## NaAlMo2O8 (space group P-3m1)
r²SCAN results
remark: doubtful
m_h* (harmonic average over directions): 2.438 m0

## Al4GeSb2Te (space group I-42m)
GGA-PBEsol results
θ_D^el: 289.0 K

## AuInGeO4 (space group I-4)
GGA-PBEsol results
computed E_g: 0.0 eV

## TaMnTe4 (space group P2/m)
N12 results
magnetic moment: 0.6 Bohr magnetons per atom

## RbK2LuBr6 (space group R3)
rev-vdW-DF2 results
electron band mass: 0.37 m0

## Mg3NbSbO8 (space group R3m)
SevenNet-l3i5 (machine-learned potential) results
polycrystalline shear wave velocity: 3.357 km/s
θ_D^el: 482.3 K

## scheelite-type PbWO4
LDA results
remark: doubtful: it includes the strain energy of another functional's geometry
heat of formation: -2.2 eV per atom
experiment: formation enthalpy = -1122 kJ/mol, or -1.938 eV/atom (298 K)

## Na2Ag2Br3I (space group P4/mmm)
PBE0 results
computed E_g: 2.6 eV

## In2Ga3As3Bi2 (space group R3m)
r²SCAN+SOC results
heat of formation: -0.2 eV per atom

## ordered Mg0.4Zn0.6Se (space group I-4m2)
HSE06 results
computed E_g: 2.8 eV

## In2SbTe (space group P4/mmm)
LDA results
density of states within about 0.2 eV of the Fermi energy: 0.339 states/eV per atom
mean Fermi velocity ⟨v_F⟩: 9.913 10⁵ m/s

## HfTi2MoN4 (space group P3m1)
LDA results
atomic volume: 10 Å3/atom

## Sc2GaAlN4 (space group I-4)
GGA-PBEsol results
atomic volume: 13 Å3/atom

## Rb2TeBr5Cl (space group I4)
r²SCAN results
highest Gamma-point phonon wavenumber of the calculated cell: 238.9 1/cm
mixing energy relative to Rb2TeBr6 and Rb2TeCl6 in the I4/m structure: 3.547 meV per atom

## ScVB4 (space group Immm)
HSE06 results
atomic volume: 9 Å3/atom

## ScGa2AlN4 (space group P3m1)
OFR2 results
computed E_g: 2.5 eV

## Pd5AgSe (space group P4/mmm)
PET-OMat-S (machine-learned potential) results
bulk modulus B_0: 130 GPa

## ordered CaAs0.25P2.75 (space group P1)
PET-OMat-S (machine-learned potential) results
heat of formation: -0.6 eV per atom

## Fe2Pd3Cu (space group P4/mmm), at the lattice parameters of Fe2Pd3Au
HSE06 results
remark: without LO-TO splitting
highest optical phonon frequency at Γ: 205 1/cm

## rhombohedral Sb2Te3 (space group R-3m), +3.6% shear strain between [11-20] and [0001]
r²SCAN+D3(BJ) results
strain energy: 2.691 meV per atom
shearing stress: 0.713 GPa

## KInO2 (space group P6_3/mmc), +2% (11-20) biaxial strain
HSE06 results
computed smallest direct gap: 3.579 eV
strain energy: 6.665 meV per atom
mean in-plane stress σ_∥ (positive = tensile): 3.578 GPa

## GaAl3P3Sb (space group Amm2)
BEEF-vdW results
longitudinal wave velocity of the polycrystalline aggregate: 6.216 km/s
polycrystalline shear wave velocity: 3.596 km/s
θ_D^el: 417.8 K

## FrRbAg2Te2 (space group P-3m1)
HSE06 results
a-axis length: 4.849 Å
unit-cell parameter c: 10.99 Å
crystallographic density D_x: 5.781 g/cc
mean nearest-neighbour distance: 3.173 Å
d_min(Fr–first shell): 4.029 Å
maximum distance from Fr to its first-shell neighbors: 4.040 Å

## TaAg3 (space group P-6m2)
MACE-MPA-0 (machine-learned potential) results
heat of formation: 0.2 eV per atom